{"compound": "TaRu2RhAl2", "space_group": "P4mm", "method": "PET-OMat-S (machine-learned potential)", "ΔE_f [eV per atom]": -0.71}
{"compound": "WTlCl6", "space_group": "F-43m", "method": "revTPSS", "remark": "doubtful: it includes the strain energy of another functional's geometry", "ΔE_f [eV per atom]": -0.86}
{"compound": "Mg3TiRh4", "space_group": "P4/mmm", "method": "LAK", "remark": "doubtful: it includes the strain energy of another functional's geometry", "ΔE_f [eV per atom]": -0.69}
{"compound": "PdNi3Si2", "space_group": "P-6m2", "method": "DFT-PBEsol", "ΔE_f [eV per atom]": -0.49}
{"compound": "MoPd", "space_group": "Pmma", "method": "MS2", "remark": "doubtful: it includes the strain energy of another functional's geometry", "ΔE_f [eV per atom]": -0.03}
{"compound": "CoPtAgAl3", "space_group": "I4/mmm", "method": "DFT (LDA)", "remark": "doubtful: it includes the strain energy of another functional's geometry", "ΔE_f [eV per atom]": -0.55}
{"compound": "AlGa3S4Br4", "space_group": "Cm", "method": "PET-OMAD-S+D3(BJ) (machine-learned potential)", "ΔE_f [eV per atom]": -1.00}
{"compound": "Mn3Co4Ge", "space_group": "P4/mmm", "method": "DFT-PBEsol", "ΔE_f [eV per atom]": -0.10}